Crystal & Symmetry & Method & Remark & Result & measured \\
\hline
Ba2P2Th & #166 & isotropic Eliashberg theory in PBEsol & - & superconducting temperature by isotropic Eliashberg theory 0.0 K & - \\
BiNaTe2 & #166 & HSE06 with spin-orbit coupling & - & excess of the least direct gap over the band gap by HSE06 with spin-orbit coupling 0.10 eV; narrowing of HSE06's band gap by spin-orbit coupling 0.88 eV & - \\
I6Li3Y & #5 & r2SCAN+rVV10 & - & formation energy -1.47 eV per atom & - \\
Ba2RhNbO6 & Fm-3m & r2SCANh & - & net magnetic moment 0.00 μB per atom & - \\
As5Cl5N2S8 & #1 & r2SCAN+D4 & - & density 2.70 g/cm³; energy above competing phases 202 meV/atom & - \\
AuCaSn & #44 & DFT (r2SCAN) & - & formation energy -0.80 eV per atom & - \\
GdO3Rh & #63 & DFT (r2SCAN) & the magnetic order is undecided & net magnetic moment 0.00 μB per atom & - \\
Bi4La2Ni & #115 & r2SCAN+rVV10 & - & net magnetic moment 0.00 μB per atom & - \\
CuI3Mg & #21 & r2SCAN+rVV10 & - & volume 34.0 Å³ per atom & - \\
As2SSr3 & #189 & DFT-PBE & - & volume 30.6 Å³ per atom & - \\
F2OV & #99 & r2SCAN+rVV10 & - & density 3.19 g/cm³; energy above competing phases 42 meV/atom; cohesive energy 5.38 eV/atom & F2OV (phase not stated): density = 3.396 g/cm³ (293 K, pycnometry) \\
β-HV2 & #12 & DFT-PBE & - & density 5.91 g/cm³; energy above competing phases 10 meV/atom; cohesive energy 4.49 eV/atom; states at Fermi level 0.75 per eV per atom & - \\